Calculated properties

When a single Pb adatom on bare GaN(10-10) is calculated with r²SCAN+rVV10 (remark: this method missed its lab check on barriers; the program warned about an electronic state; assumes that the spin changes freely along the path), the surface migration energy by the hopping mechanism, second easiest direction is 1.150 eV.